{"formula": "yttrium bismuth bromide Y5Bi3Br6", "sg": "P31m", "xc": "PBE", "mass density [g/cm^3]": 4.94, "energy relative to competing phases [meV/atom]": 91, "E_coh [eV/atom]": 4.03}
{"formula": "lithium molybdenum oxide LiMoO2", "sg": "Fd-3m", "xc": "r2SCAN+U", "theoretical band gap Eg [eV]": 3.20}
{"formula": "rubidium lithium beryllium oxide RbLi3BeO3", "sg": "Cmmm", "xc": "HSE06", "theoretical minimum vertical gap between the valence and conduction bands [eV]": 6.38}
{"formula": "francium lithium sulfide FrLiS", "sg": "P213", "xc": "r2SCAN", "magnetization M [Bohr magnetons per atom]": 0.00}